Compound; Symmetry; Functional; Formation energy [eV atom⁻¹]
CdTe3; Cc; r²SCAN+rVV10; -0.17
Hg2SeS; Cmmm; DFT (r2SCAN); -0.19
terbium bismuth oxide TbBiO3; R3c; hybrid DFT (HSE06); -2.35
PbLaBi3Nb2O11Te; C2/m; DFT (r2SCAN); -2.19
dysprosium zirconium antimonide DyZrSb; I4/mmm; r²SCAN+rVV10; -0.95
Y3Bi2Te; Immm; r²SCAN+rVV10; -1.30
Be4TeSe3; P-43m; DFT (r2SCAN); -0.79
yttrium tin telluride Y2SnTe7; Cmmm; optB86b-vdW; -0.79